DFT results

PW6B95-D3(BJ)//ωB97X-D3(BJ) gives the gas-phase reaction Si(CH3)3(N(CH3)2) + Si(OH)(OSiH3)3 → Si(OH)(CH3)3 + Si(OSiH3)3(N(CH3)2) (second reactant: a molecular model of a lone silanol; surface modeled: silica) (remark: not checked against measurements; part of the path wasn't followed, so the barrier may be higher) an activation enthalpy at 298 K relative to the separated reactants on the singlet surface of 59.3 kJ mol⁻¹. CCSD(T)//PBE0-D3(BJ) gives the gas-phase reaction SiMe3(NHSiMe3) + NH3 → SiMe2(NH2)(NHSiMe3) + CH4 (remark: not checked against measurements; the barrier from the reactants' complex may be much higher) a Δ‡H (one step, 298 K, from separated reactants) of 207.2 kJ mol⁻¹. ωB97M(2)//PBE0-D3(BJ) predicts that the gas-phase reaction Bi(NiPr2)3 → Bi(NHiPr)(NiPr2)2 + propene (remark: not checked against measurements) has a H_TS − H_reactants at 298 K, single step of 238.4 kJ mol⁻¹. r2SCAN-D4//ωB97X-D3(BJ) gives the gas-phase reaction MoO2Br2 + Si(OOH)(OSiH3)3 → MoO2(OOSi(OSiH3)3)Br + HBr (second reactant: a molecular model of a hydroperoxide; surface modeled: silica) (remark: not checked against measurements; another of the model's groups binds in the highest saddle, which may lie too low) an activation enthalpy at 298 K relative to the separated reactants on the singlet surface of 16.9 kJ mol⁻¹. RPBE//PBE0-D3(BJ) gives the gas-phase reaction CH3NHCH2CH2N(CH3)CH3 → CH3NHCHCH2 + HN(CH3)2 (remark: the same calculation in ωB97M-V missed its lab check on main-group barriers) a transition-state enthalpy relative to reactants at 298 K, one step of 241.8 kJ mol⁻¹. r2SCAN-D4//PBE0-D3(BJ) predicts that the gas-phase reaction Al(NEt2)3 + H2O → Al(NEt2)2(OH) + HNEt2 (remark: not checked against measurements; the saddle lies below the separated products; the reactants first form a complex; the barrier from the reactants' complex may be much higher) has a Δ‡H (one step, 298 K, from separated reactants) of -68.1 kJ mol⁻¹. CCSD(T)//PBE0-D3(BJ) predicts that the gas-phase reaction GeMe3(NiPr2) → GeMe3(NHiPr) + propene (remark: not checked against measurements) has a H_TS − H_reactants at 298 K, single step of 262.9 kJ mol⁻¹. CCSD(T)//PBE0-D3(BJ) gives the gas-phase reaction SnH3(vinyl) → SnH4 + C2H2 (remark: not checked against measurements) a H_TS − H_reactants at 298 K, single step of 357.0 kJ mol⁻¹. PW6B95-D3(BJ)//ωB97X-D3(BJ) predicts that the gas-phase protolysis Pt(MeCp)(CH3)3 + HI → Pt(CH3)3I + MeCpH (MeCpH: 1-methylcyclopentadiene) (remark: the same calculation in ωB97M-V missed its lab check on activation energies) has an activation enthalpy at 298 K relative to the separated reactants on the singlet surface of 53.9 kJ mol⁻¹. CCSD(T)//ωB97X-D3(BJ) predicts that the exchange reaction SiHCl3(g) + AlH3(g) → SiH2Cl2(g) + AlH2Cl(g) (remark: not checked against measurements) has an activation enthalpy at 298 K relative to the separated reactants on the singlet surface of 6.8 kJ mol⁻¹. PW6B95-D3(BJ)//ωB97X-D3(BJ) gives the gas-phase abstraction reaction of H atoms with ReCl5 to give ReCl4 and HCl (remark: the same calculation in ωB97M-V missed its lab check on activation energies; strong spin-orbit coupling is left out) an enthalpy change from separated reactants to the quartet-path TS at 298 K of 23.3 kJ mol⁻¹. PBE0-D3(BJ) gives the gas-phase reaction SeH2 + NH3 → SeH(NH2) + H2 (remark: not checked against measurements; the barrier from the reactants' complex may be much higher) a Δ‡H (one step, 298 K, from separated reactants) of 282.7 kJ mol⁻¹ and a single-step activation entropy from isolated reactants at T = 298 K, p = 1 bar of -143 J/(mol K). PBE0-D3(BJ)//ωB97X-D3(BJ) gives the gas-phase reaction CH3CH2OH + cyclo[OSiH2OSiH2] → CH3CH2OSiH2OSiH2OH (second reactant: a molecular model of a siloxane ring of two Si; surface modeled: silica) (remark: not checked against measurements) an activation enthalpy at 298 K relative to the separated reactants on the singlet surface of 15.8 kJ mol⁻¹. PBE0-D3(BJ) gives the gas-phase reaction Zr(NMe2)3(O2CH) → ZrH(NMe2)3 + CO2 (remark: not checked against measurements; the saddle lies below the separated products) a H_TS − H_reactants at 298 K, single step of 175.9 kJ mol⁻¹ and a one-step activation entropy at 298 K and 1 bar of -1 J/(mol K). r2SCAN-D4//ωB97X-D3(BJ) predicts that the gas-phase reaction MoO2Br2 + Si(OH)2(OSiH3)2 → MoO(OSi(OH)(OSiH3)2)(OH)Br2 (second reactant: a molecular model of a geminal silanol; surface modeled: silica) (remark: not checked against measurements) has an activation enthalpy at 298 K relative to the separated reactants on the singlet surface of 44.8 kJ mol⁻¹. CCSD(T)//ωB97X-D3(BJ) gives the gas-phase abstraction reaction of H atoms with SiH2I2 to give SiHI2 and H2 (remark: the same calculation in ωB97M-V missed its lab check on activation energies; its basis overbinds saddles with such heavy atoms, so the barrier is probably too low) an activation enthalpy ΔH‡ at 298 K for the doublet pathway from isolated reactants of 9.7 kJ mol⁻¹.